Computed values

Calculations on the (010) surface of Cu3O2F2 (P21/c) (9.0 Å film) with DFT (r2SCAN) yield a γ_surf of 0.81 J m⁻².
With DFT-PBEsol, we obtain for a thin (110)-oriented layer of HfPtPb (thickness ≈ 11 Å, Sn substituted for the outermost Pb) a mean distance to the closest neighbouring atom of 2.706 Å, a separation of the outermost nuclei along the surface normal of 9.491 Å and a distance from a substituted site to the nearest host atom in the film of 2.838 Å.
Calculations on substitutional Re on the Hf site (Re_Hf) in dihafnium sulfide (P63/mmc) (sublattice concentration 1/16) with PET-MAD-S 1.6 (machine-learned potential) yield a substitution energy E_sub of 1.97 eV.
Calculations on substitutional Zn on the Pd site (Zn_Pd) (site 5 of 5) in MnPd12Au3 (P4/mmm) (sublattice concentration 1/24) with DFT (r2SCAN) yield a lattice parameter along the a axis of 3.930 Å, a cell length c of 15.88 Å, a mean dopant–neighbour distance over the 12 closest atoms of 2.779 Å and a relative change in mean atomic volume of -0.364 %.
With DFT (r2SCAN), we obtain for Rb3MgH5 (I4/mcm) a lattice parameter along the a axis of 7.886 Å and a cell length c of 12.29 Å.
Calculations on V4AgTe8(001) surface (F-43m) (5.4 Å thick film) with PBEsol+DMFT yield a highest long-lived on-site d-electron moment in the paramagnetic (PM) phase of 1.643 Bohr magnetons, a highest instantaneous on-site magnetic moment of the d electrons of 2.375 Bohr magnetons and an effective mass enhancement of 2.964.
With DFT (r2SCAN), we obtain for substitutional Al on the Sn site (Al_Sn) in tetragonal perovskite SnTiO3 (P4mm) (sublattice concentration 1/8) (remark: doubtful) a net μ_spin per cell of 1 Bohr magnetons.
Calculations on substitutional Ti on the Hg site (Ti_Hg) in tiemannite (mercury selenide) (sublattice concentration 1/16) with hybrid DFT (HSE06) (remark: doubtful: the moment doesn't fit the electron count, so bands are partly filled on this k-mesh) yield a theoretical highest occupied to lowest unoccupied eigenvalue gap of 0.000 eV, a net μ_spin per cell of 1.75 Bohr magnetons and a maximum local spin moment of 1.337 Bohr magnetons.
With DD-r²SCANH, we obtain for Li2PbGeCl6 (R3) a theoretical largest energy gap near the Fermi level of 6.116 eV and a theoretical highest occupied to lowest unoccupied eigenvalue gap of 6.116 eV.
Calculations on a neutral Sr vacancy in Sr2LaRh4Sb3 (P-4m2) (30-atom cell, from the pure elements) with MACE-MPA-0 (machine-learned potential) yield an energy of formation of 2.69 eV.
In experiments on Cu2ZnSiS4 (Pmn21), the band gap is 2.99 eV (wurtz-stannite, indirect, E perpendicular to c, extrapolated to 0 K). With LC-ωPBE, we obtain for wurtz-stannite copper zinc silicon sulfide a theoretical largest energy gap near the Fermi level of 7.796 eV and a theoretical highest occupied to lowest unoccupied eigenvalue gap of 7.796 eV.
With DFT (r2SCAN), we obtain for YRu6P4 (P-6m2) a lattice parameter along the a axis of 6.902 Å and a cell length c of 3.714 Å.
Calculations on the (11-20) surface of SrNiH6 (R-3m) (9.3 Å film) with r²SCAN+rVV10 yield a γ_surf of 0.76 J m⁻².
Calculations on a neutral Ta-on-Nb antisite (Ta_Nb) (site 1 of 3) in ordered Ta0.125Nb0.875 (I4/mmm) (32-atom host supercell) with hybrid DFT (HSE06) yield a DOS within ~0.4 eV of EF of 1.198 states/eV per atom.
With DFT (r2SCAN), we obtain for a neutral Sc vacancy (next to 2 Al, 6 Mg and 6 Sc) in Mg5Sc6Al (Cmmm) (36-atom cell, from the pure elements) an energy of formation of 1.85 eV.
Calculations on the (010) surface of AgCu5 (Cmmm) (21.9 Å film) with r²SCAN+SOC yield a work function Φ of 4.43 eV.